Simulation summary

Si1 Ta1 Zr1 [Pnma, #62] was studied in DFT (r2SCAN), where its second-order elastic constant C11 equals 286 GPa, its second-order elastic constant C12 equals 136 GPa, its second-order elastic constant C13 equals 90.0 GPa, its second-order elastic constant C22 equals 246 GPa, its second-order elastic constant C23 equals 110 GPa and its second-order elastic constant C33 equals 334 GPa.
Ag4 Al3 Y2 [Fmmm, #69] was studied in DFT (r2SCAN) (remark: elastically unstable), where its second-order elastic constant C11 equals 171 GPa, its second-order elastic constant C12 equals 53.8 GPa, its second-order elastic constant C13 equals 41.9 GPa, its second-order elastic constant C22 equals 169 GPa, its second-order elastic constant C23 equals 58.3 GPa and its second-order elastic constant C33 equals 181 GPa.
Within DFT (r2SCAN), Bi1 Ga1 Mg2 O6 [R3, #146] is found to have a second-order elastic constant C11 of 293 GPa, a second-order elastic constant C12 of 118 GPa, a second-order elastic constant C13 of 96.2 GPa, a second-order elastic constant C33 of 270 GPa, a second-order elastic constant C44 of 83.0 GPa and a second-order elastic constant C14 of 7.8 GPa.
O7 P2 V1 Zn1 [P-1, #2] was studied in r²SCAN+U, where its second-order elastic constant C45 equals -18.5 GPa, its second-order elastic constant C46 equals 4.0 GPa and its second-order elastic constant C56 equals -7.4 GPa.